Ti at the Σ7 (111) twist grain boundary of fcc Cu, solute in place of Cu, solute density per area 2.58 nm⁻² by r²SCAN (remark: the solute changed the boundary's structure) => shortest Ti-Cu distance 2.49 Å, Bader charge of the Ti solute 1.38 e, expansion normal to the boundary, relative to the clean one 0.06 Å
gaseous SnMe2(tBu), name: (tert-butyl)dimethyltin by binary-encounter-Bethe (BEB) theory on G0W0 levels//ωB97X-D3(BJ) (remark: not checked against measurements) => total electron-impact ionization cross section at 8 eV 0.135 Å², total electron-impact ionization cross section at 10 eV 0.733 Å², total electron-impact ionization cross section at 12 eV 1.77 Å², total electron-impact ionization cross section at 15 eV 4.29 Å², total electron-impact ionization cross section at 20 eV 9.88 Å², total electron-impact ionization cross section at 30 eV 17.4 Å²